First-principles data

crystal  space group  theory  shear modulus [GPa]  Young's modulus [GPa]
rhombohedral Al4Zr3Ta3N12  R-3m  r²SCAN  103  266
tetragonal KGaSiTe4  P4/nbm  r2SCAN+rVV10  11  26
tetragonal Th4MnFe3Si4  P-42m  r²SCAN  51  126
Fe3Pd  P4/mmm  r²SCAN  61  163
tetragonal SrIr2BeB  P4/mmm  GGA-PBEsol  59  145
trigonal Sc2TaC2  P-3m1  r²SCAN  88  218
As6S5  P1  r2SCAN+rVV10  5  14
triclinic CuTiO3  P-1  r2SCAN+U  63  162